Crystal & Space group & Case & Theory & Remark & γ$_{surf}$ [J m-2] \\
\hline
GaBP2 & R3m & (11-20) surface, 7.1 Å film & LDA & doubtful: it includes the strain energy of another functional's geometry & 0.84 \\
CuInAl intermetallic & Fmmm & (110) slab, 8.8 Å thick film & PBE & doubtful: it includes the strain energy of another functional's geometry & 0.87 \\